Calculated properties

r2SCAN predicts that DyNbO4 in I4_1/amd, #141 has a heat of formation of -3.4 eV atom⁻¹.
r2SCAN gives MgPt5Si in P4/mmm, #123 a heat of formation of -0.7 eV atom⁻¹.